Computed values

4H-silicon carbide (P63mc), copper substituting for carbon, 4H, C(k) site, q = +3, off-center Cu, no phonon-carrier scattering, n_def = 1×10²⁰ cm⁻³ by PBEsol (partly with r²SCAN force constants) + T-matrix and Boltzmann transport (remark: the same calculation in r2SCAN missed its lab check on dopants that give free carriers; the defect's scattering is probably a little low; may not be converged in the phonon mesh; from a small supercell, whose images affect the defect strongly) -> phonon thermal conductivity normal to the c-axis at 300 K 138 W/m·K, phonon thermal conductivity parallel to the c-axis at T = 300 K 126 W/m·K